Ni$_{8}$CoFeMn$_{10}$ in I4/m, No. 87 by PET-OMat-S (machine-learned potential) → atomic volume 12.2 Å³/atom